Simulation summary

tetragonal ordered GeTe₀.₅Se₀.₅ [P4/mmm], +1% uniaxial strain along [110] / LDA / ΔE vs. the undeformed cell 1.234 meV atom⁻¹ / axial stress under uniaxial loading (tensile positive) 1.839 GPa
rhombohedral ZnAs₂Te [R3m] / rev-vdW-DF2 / lowest optical-branch frequency at the BZ center (negative for an imaginary mode) 48.50 1/cm
trigonal ordered Mg₀.₅Zn₀.₅Se₀.₈₇₅Te₀.₁₂₅ [P3m1] / r²SCAN / volume 25.3 Å3/atom
tetragonal Rh₆CoCuGa₈ [I4/mmm] / PBEsol+DMFT / maximum PM-phase persistent d-shell moment 0.438 μ_B / largest instantaneous d-shell magnetic moment 1.415 μ_B / ratio of the quasiparticle effective mass to the band mass 1.321
Lu2Si2O7 [Fd-3m], on the lattice of Sc2Si2O7 / PBEsol / conduction-band effective mass 1.06 m_0
hexagonal Au₂InBi₂ [P6₃/mmc] / r²SCAN / D(E) averaged from about 0.2 eV below to about 0.2 eV above EF 0.345 states/eV per atom
triclinic BaSc₂Te₄O₁₂ [P1̄], -2.4% uniaxial strain along [100] / PET-OMat-S (machine-learned potential) / volume 17.6 Å3/atom
orthorhombic ordered InP₀.₂₅As₀.₂₅Sb₀.₅ [Aem2] / r²SCAN / ΔE relative to the I4̄2m configuration -14.83 meV atom⁻¹